HSE06 (relaxed in HSE06) gives STHs (O-O peroxide defect, q = +2) in a-Ga-Zn-O (Ga/Zn = 1/1) (on atoms up to a few Å from an O site at the VB top, whose original bonds to Zn measured 1.89, 1.90 and 1.91 Å, Fermi level at the CB bottom, compared with the defect-free film) (remark: a learned potential made the glass; not checked against measurements, and a related check on crystals missed; one site in one model) a defect formation energy E^f[X^q] for q = +2 of 4.85 eV.